- CrMnRuSb (F-43m, cubic): DFT (PBEsol) (remark: doubtful) θ<sub>D</sub> from the mean sound velocity 411.6 K